DFT results

Compound, Space group, Functional, Calculated minimum direct band gap [eV], Calculated band gap with SOC [eV]
rhombohedral Y₂GeBr₂, No. 166, HSE06, 1.03, 0.50